Computed values

When a neutral Fe vacancy in FeCo2Ni [I-4m2] (32-atom cell) is calculated with GGA-PBEsol (remark: doubtful), the density of states N(E) averaged over approximately EF ± 0.4 eV is 1.665 states/eV per atom, the spin polarization around the Fermi energy is -13.27 %, the net μ_spin per cell is 27.88 Bohr magnetons and the largest local magnetic moment (spin contribution) is 2.572 Bohr magnetons.